Calculations on Sn₂I₃Br (Pmn2₁) with r²SCAN+rVV10 yield a ΔEf of -0.58 eV per atom. Calculations on Li4FeSb2 (Pma2) with r2SCAN yield a net magnetic moment μ of 0.00 μB/atom. Calculations on KBiS2 (P63/mmc) with r²SCAN+rVV10 yield a mass density of 4.82 g/cc and a cohesive energy Ec of 3.35 eV per atom. With r2SCAN, we obtain for LiLaBi₂ (P4/nmm) a net magnetic moment μ of 0.00 μB/atom.